Calculated properties

According to DFT (r2SCAN), BiCuIrO5 in Cc has a net magnetic moment μ of 0.00 μB/atom.
According to DFT (r2SCAN), Ba4LaPu3O12 in Im-3m has a net magnetic moment μ of 0.00 μB/atom.
At the r²SCAN+U level, CaFe4O16P4 in P1 shows a net magnetic moment μ of 0.00 μB/atom.
According to DFT (r2SCAN), AlCoNbRu in F-43m has a net magnetic moment μ of 0.00 μB/atom.
At the DFT (r2SCAN) level, Sc3MnGa3Si2 in P-62m shows a net magnetic moment μ of 0.00 μB/atom.
At the DFT (r2SCAN) level, Au2NiPt8 in C2/m shows a net magnetic moment μ of 0.22 μB/atom.
At the r²SCAN+rVV10 level, Br9CeCs3Cu2 in P-3m1 shows a net magnetic moment μ of 0.10 μB/atom.
At the DFT (r2SCAN) level, Co5Ti6W in Cmmm shows a net magnetic moment μ of 0.26 μB/atom.